Computed values

| Compound | Symmetry | Method | Remark | top zone-centre optical mode [cm^-1] |
|---|---|---|---|---|
| Ge2Nb2O7 | C2/m | MACE-MPA-0 (machine-learned potential) | without LO-TO splitting | 714 |
| SnTi2Ba2O8 | C2/m | rigid-ion Morse (force field) | without LO-TO splitting | 778 |
| Zr2CoNiBi2 | P-4m2 | MACE-MPA-0 (machine-learned potential) | without LO-TO splitting | 236 |
| Ba2TiSnO6 | P4/mmm | DFT (PBEsol) | without LO-TO splitting | 687 |
| SnHgCu2Se4 | I-4 | PBEsol+D3(BJ) | without LO-TO splitting | 234 |
| ZnBa3O4 | Amm2 | DFT (PBEsol) | without LO-TO splitting | 481 |
| LuSr2SbO6 | C2/m | MACE-MPA-0 (machine-learned potential) | without LO-TO splitting | 732 |
| BiNiNb2 | P2_1/m | hybrid DFT (HSE06) | without LO-TO splitting | 234 |
| Ir6InAl | P4/mmm | DFT (PBEsol) | without LO-TO splitting | 284 |
| Hf4Se2TeS5 | Cm | rVV10 | without LO-TO splitting | 305 |
| MnScH5 | C2/c | DFT (r2SCAN) | doubtful; without LO-TO splitting | 2044 |
| Ni2Au2Co | I4mm | PET-OMat-S (machine-learned potential) | without LO-TO splitting | 245 |
| Ge5S3Te2 | Immm | DFT (PBEsol) | without LO-TO splitting | 225 |
| Sc2H2FBr3 | P3m1 | PET-MAD-S 1.6+D3(BJ) (machine-learned potential) | without LO-TO splitting | 1195 |
| InCuMgTe3 | Cm | PET-OMat-S+D3(BJ) (machine-learned potential) | without LO-TO splitting | 267 |
| Mg5CaSe6 | C2/m | PET-MAD-S 1.6 (machine-learned potential) | without LO-TO splitting | 325 |
| PtCo8 | I4/mmm | DFT (PBEsol) | without LO-TO splitting | 294 |
| tetragonal double perovskite NbFeSr2O6 | - | MACE-MPA-0 (machine-learned potential) | not the ground state; without LO-TO splitting | 745 |
| V2Ti2Si4As3P | I4mm | DFT (PBEsol) | without LO-TO splitting | 518 |
| SnIn2La6Ge | F222 | SevenNet-0 (machine-learned potential) | without LO-TO splitting | 129 |
| Fe2InS2 | I4/mmm | PET-OMat-S (machine-learned potential) | without LO-TO splitting | 393 |
| Ta2SiGe | Pmmm | PET-OMAD-S (machine-learned potential) | without LO-TO splitting | 356 |
| TiNi2Ga | P4/mmm | BEEF-vdW | without LO-TO splitting | 288 |
| ScAuSn | P63/mmc | PET-MAD-S 1.6 (machine-learned potential) | without LO-TO splitting | 210 |